DFT results

Ca3CrN3 (Cmcm) by DFT-r2SCAN -> vibrational free energy at 50 K 59 meV/atom, vibrational free energy at 100 K 58 meV/atom, vibrational free energy at 200 K 49 meV/atom, vibrational free energy at 298 K 32 meV/atom, vibrational free energy at 600 K -59 meV/atom, vibrational free energy at 1000 K -236 meV/atom